crystal, space group, system, method, net spin moment [Bohr magnetons per atom]
VPt2S4Te2, C2/m, "sheet, 2 layers", DFT (LDA), 0.12